r2SCAN with half a core hole run on non-crystalline In–Ga–Zn oxide with [In]:[Ga]:[Zn] = 2:1:1, O atom (of those within 4 Å) whose 1s level changes most at an O vacancy (charge 0) (remark: such values missed their lab check; a learned potential made the glass; some sites may ionize in a larger cell; some sites include a lasting rearrangement of the glass) finished: O K-edge absorption centroid (528–548 eV, 1 eV broadening, calibrated to the measured ZnO peak, minimum over 33 sites) = 537.92 eV, spectral centre of mass of the O K-edge absorption (528 to 548 eV, 1 eV smearing, calibrated using the measured peak of ZnO, maximum among 33 sites) = 539.29 eV, O K-edge NEXAFS centroid variability between sites (1 SD, n = 33) = 0.31 eV, O K-edge XAS centroid (528–548 eV, 1 eV broadening, calibrated to the measured ZnO peak), averaged over the 4 sites bonded to 2 In and 1 Ga = 538.83 eV, centroid of the O K-edge X-ray absorption spectrum between 528 and 548 eV, broadened by 1 eV, aligned to the experimental peak of ZnO and averaged over the 6 sites where O is coordinated by 2 In, 1 Ga and 1 Zn = 538.54 eV
r2SCAN with a full core hole run on amorphous InGaZnO4 with a low mass density of 5.24 g cm⁻³, hydroxyl's O at interstitial H (charge +1) (remark: such values missed their lab check; a learned potential made the glass; some sites aren't minima in HSE06; some sites include a lasting rearrangement of the glass) finished: O K-edge absorption centroid (528–548 eV, 1 eV broadening, calibrated to the measured ZnO peak, minimum over 36 sites) = 538.92 eV, spectral centre of mass of the O K-edge absorption (528 to 548 eV, 1 eV smearing, calibrated using the measured peak of ZnO, maximum among 36 sites) = 539.78 eV, O K-edge NEXAFS centroid variability between sites (1 SD, n = 36) = 0.23 eV, O K-edge XAS centroid (528–548 eV, 1 eV broadening, calibrated to the measured ZnO peak), averaged over the 5 sites bonded to 1 Ga and 1 Zn = 539.34 eV, centre of gravity of the oxygen K-edge absorption spectrum over 528–548 eV, with 1 eV broadening and calibration to the measured peak of ZnO, averaged across the 4 sites with 2 In as bonded neighbours = 539.22 eV, O K-edge XAS centroid (528–548 eV, 1 eV broadening, calibrated to the measured ZnO peak), averaged over the 6 sites bonded to 2 In and 1 Zn = 539.07 eV
LAK with a full core hole on r2SCAN geometries run on amorphous Ga-Zn oxide (Ga:Zn = 5:1), O atom (of those within 4 Å) whose 1s level changes most at an O vacancy (charge 0) (remark: such values missed their lab check; a learned potential made the glass; some sites include a lasting rearrangement of the glass) finished: centre of gravity of the oxygen K-edge absorption spectrum over 528–548 eV, with 1 eV broadening and calibration to the measured peak of ZnO, averaged across the 3 sites with 2 Ga as bonded neighbours = 538.42 eV, O K-edge XAS centroid (528–548 eV, 1 eV broadening, calibrated to the measured ZnO peak), averaged over the 14 sites bonded to 2 Ga and 1 Zn = 538.67 eV, centre of gravity of the oxygen K-edge absorption spectrum over 528–548 eV, with 1 eV broadening and calibration to the measured peak of ZnO, averaged across the 7 sites with 3 Ga as bonded neighbours = 538.74 eV, O K-edge XAS centroid (528–548 eV, 1 eV broadening, calibrated to the measured ZnO peak), averaged over the 3 sites bonded to 3 Ga and 1 Zn = 538.88 eV, ΔE_onset at the O K absorption edge (same atom, with defect minus without), mean over 32 sites = -0.39 eV, chemical shift of the O K absorption edge onset relative to the same atom with no defect (bottom of the range over 32 sites) = -1.48 eV
LAK with a full core hole on r2SCAN geometries run on non-crystalline In–Ga–Zn oxide with [In]:[Ga]:[Zn] = 3:2:1, O atom (of those within 4 Å) whose 1s level changes most at an O vacancy (charge +2) (remark: such values missed their lab check; a learned potential made the glass; some sites aren't minima in HSE06; some sites include a lasting rearrangement of the glass) finished: centre of gravity of the oxygen K-edge absorption spectrum over 528–548 eV, with 1 eV broadening and calibration to the measured peak of ZnO, averaged across the 3 sites with 3 In as bonded neighbours = 538.15 eV, O K-edge XAS centroid (528–548 eV, 1 eV broadening, calibrated to the measured ZnO peak), averaged over the 4 sites bonded to 3 In and 1 Ga = 538.61 eV, centre of gravity of the oxygen K-edge absorption spectrum over 528–548 eV, with 1 eV broadening and calibration to the measured peak of ZnO, averaged across the 3 sites with 4 In as bonded neighbours = 538.27 eV, O K-edge XAS centroid (528–548 eV, 1 eV broadening, calibrated to the measured ZnO peak), averaged over the 3 sites bonded to 1 In and 2 Ga = 538.29 eV, centroid of the O K-edge X-ray absorption spectrum between 528 and 548 eV, broadened by 1 eV, aligned to the experimental peak of ZnO and averaged over the 5 sites where O is coordinated by 1 In, 1 Ga and 1 Zn = 538.55 eV, centroid of the O K-edge X-ray absorption spectrum between 528 and 548 eV, broadened by 1 eV, aligned to the experimental peak of ZnO and averaged over the 3 sites where O is coordinated by 1 In, 1 Ga and 2 Zn = 538.38 eV